Calculated properties

With r2SCAN, we obtain for ScHfCo in C2/m, no. 12 a d ln M/d ln V of 1.24 and a B of 95.2 GPa.
Calculations on TaCuAu2 in P4mm, no. 99 with r2SCAN yield a spectral reflectance R(λ) at 450 nm of 48 %, a spectral reflectance R(λ) at 550 nm of 54 %, a spectral reflectance R(λ) at 633 nm of 62 % and a spectral reflectance R(λ) at 650 nm of 62 %.
Calculations on Na2Cu2CrTe4 in C2/m with r2SCAN yield an abs(m_spin) on Cr (SOC) of 3.22 μB.
With r2SCAN, we obtain for Zr2PdGa in Amm2, no. 38 an imaginary part of the dielectric constant due to interband transitions at 3 eV of 13 and an imaginary part of the dielectric constant due to interband transitions at 5 eV of 8.8.